Mg2MnWO6 [P21/c] was studied in r2SCAN+U, where its calculated energy gap equals 2.0 eV. Within HSE06, barium aluminum niobate [R-3m] is found to have a calculated energy gap of 4.2 eV. Within r2SCAN, cobalt(III) sulfide [R-3c] is found to have a calculated energy gap of 0.1 eV. ordered GaSe0.75S0.25 [P63mc] was studied in r2SCAN+rVV10, where its calculated energy gap equals 1.5 eV. Within HSE06, CaMgSn [Pnma] is found to have a calculated energy gap of 0.0 eV. PbCrVO5 [C2/c] was studied in HSE06, where its calculated energy gap equals 2.6 eV. Cs3BiU2S9 [P-3m1] was studied in HSE06, where its calculated energy gap equals 1.3 eV. Within HSE06, zinc blende mercury selenide is found to have a calculated energy gap of 0.0 eV. As measured, HgSe (F-43m) has a band gap of 0.0 eV (zero-gap material). Na2PdCr2O8 [P-1] was studied in HSE06, where its calculated energy gap equals 2.5 eV. Ra2TiTaO6 [I4/mmm] was studied in HSE06, where its calculated energy gap equals 1.8 eV. Within HSE06, Bi3SnSe6 [P21/m] is found to have a calculated energy gap of 0.0 eV. Within HSE06, Fr3Cd2Cl7 [I4/mmm] is found to have a calculated energy gap of 3.8 eV.